## TaWNb2P4 (space group Fmm2), on the lattice of TaWMo2P4
PBEsol+DMFT results
highest long-lived on-site d-electron moment in the paramagnetic (PM) phase: 0.060 μB
maximum equal-time d-shell moment: 1.707 μB
quasiparticle mass enhancement: 1.038

## β-Mg2P2O7 (space group C2/m)
HSE06+BSE results
index of refraction at 589 nm (excitons included): 1.714
experimental value: Mg2P2O7 (P21/c): refractive index 1.6 (mean refractive index)

## Rb2Te5 (space group C2/m)
r²SCAN results
remark: without LO-TO splitting
highest Γ-point phonon frequency: 168 cm-1

## AgGa3 (space group P4/mmm)
PET-OMAD-S (machine-learned potential) results
lowest q = 0 optical phonon frequency ν_opt (minus sign if imaginary): 34.93 cm-1

## LaLuSi2O7 (space group C2)
r²SCAN results
mean atomic volume: 13.4 A^3/atom

## NaBrF2 (space group P63/mmc), at 16 GPa
DD-RSH-CAM results
calculated electronic band gap: 4.49 eV

## hexagonal magnesium boron nitride, +1.5% uniaxial strain along [1-100]
HSE06 results
calculated minimum vertical band gap: 2.403 eV

## YZrF6 (space group Fm-3m), +0.5% uniaxial strain along [110]
r²SCAN results
electronic DOS in a window of about ±0.2 eV centered on the Fermi energy: 0.984 states/eV per atom
elastic strain energy: -0.021 meV/atom
axial stress under uniaxial loading (tensile positive): -0.048 GPa

## HfNbSi (space group Ima2)
AM05 results
electronic DOS in a window of about ±0.2 eV centered on the Fermi energy: 0.590 states/eV per atom

## K2MgZnAu2Se4 (space group C222)
optB88-vdW results
remark: doubtful
harmonic mean of the directional hole effective masses: 0.446 m₀

## RbLi2BiBr5Cl (space group P1)
PBEsol results
calculated electronic band gap: 3.35 eV

## CdZn4Se4Te (space group R3m), at 2 GPa
r²SCAN results
cell parameter a: 4.066 Å
length of lattice vector c: 50.65 Å
theoretical density: 5.615 g/cc
average nearest-neighbor distance ⟨d_NN⟩: 2.471 Å
shortest Te–X distance (X in the first shell): 2.600 Å
distance from Te to its farthest first-shell neighbor: 2.718 Å